Computed values

Ba3Cu6Si2Ge (C2/m, monoclinic)
functional: MS1
remark: doubtful: it includes the strain energy of another functional's geometry
mixing enthalpy with respect to R-3m BaCu2Si and R-3m BaCu2Ge: 0.029 meV per atom